DFT results

Task: estimate the r²SCAN result for orthorhombic Sc5Hg2B8 in Immm.
Answer: ρ 6.50 g/cc, E_compound − E_competing phases 70 meV/atom, atomisation energy per atom 5.43 eV/atom and DOS at the Fermi level 0.28 per eV per atom

Q: What does r²SCAN give for monoclinic NaTi5O10 in P2/m?
A: The ρ is 3.65 g/cc, the E_compound − E_competing phases is 96 meV/atom, the atomisation energy per atom is 6.42 eV/atom and the DOS at the Fermi level is 0.18 per eV per atom.

Task: estimate the r²SCAN result for orthorhombic Y2AcSeS3 in Cmcm.
Answer: ρ 5.39 g/cc, E_compound − E_competing phases 14 meV/atom, atomisation energy per atom 5.70 eV/atom and DOS at the Fermi level 0.26 per eV per atom

Q: What does r²SCAN+rVV10 give for monoclinic Mg2MnN2 in C2/m?
A: The ρ is 3.74 g/cc, the E_compound − E_competing phases is 71 meV/atom and the atomisation energy per atom is 4.13 eV/atom.

Task: estimate the r²SCAN result for GeAs in C2/m.
Answer: ρ 4.50 g/cc, E_compound − E_competing phases 13 meV/atom and atomisation energy per atom 3.42 eV/atom
As measured, GeAs (tetragonal high-pressure phase (distorted NaCl), quenched, I4mm) has a density of 6.1 g/cm³ (X-ray density).

Q: What does r²SCAN+U give for monoclinic VB2O4 in C2/c?
A: The ρ is 4.04 g/cc and the E_compound − E_competing phases is -21 meV/atom.

Task: estimate the r²SCAN result for triclinic Pb8Cr7PoO32 in P1.
Answer: ρ 6.30 g/cc, E_compound − E_competing phases 43 meV/atom and atomisation energy per atom 4.55 eV/atom

Task: estimate the r²SCAN+U+rVV10 result for monoclinic AgNi2CoO6 in C2/m.
Answer: ρ 5.70 g/cc and E_compound − E_competing phases 84 meV/atom

Task: estimate the r²SCAN result for orthorhombic La31SnO32Se8S16 in Cmm2.
Answer: ρ 5.61 g/cc, E_compound − E_competing phases 20 meV/atom and atomisation energy per atom 6.29 eV/atom

Q: What does r²SCAN+rVV10 give for orthorhombic Ba2PdF6 in Cmce?
A: The ρ is 5.68 g/cc, the E_compound − E_competing phases is -4 meV/atom and the atomisation energy per atom is 4.88 eV/atom.

Task: estimate the r²SCAN+U result for Ba2Cu3O5 in Cmmm.
Answer: ρ 6.04 g/cc and E_compound − E_competing phases 31 meV/atom

Task: estimate the r²SCAN result for hexagonal Li8Ti12B32F in P-6m2.
Answer: ρ 3.34 g/cc, E_compound − E_competing phases 23 meV/atom, atomisation energy per atom 5.98 eV/atom and DOS at the Fermi level 0.11 per eV per atom